DFT results

| Compound | Symmetry | Functional | Length of lattice vector a [angstrom] | Lattice parameter c [angstrom] |
|---|---|---|---|---|
| trigonal InGa$_{2}$Al$_{3}$N$_{6}$ | P3m1 | PBE | 3.223 | 15.81 |